monoclinic NaAuH2O2 in Pm by GGA-PBEsol => V/N 11 Å^3/atom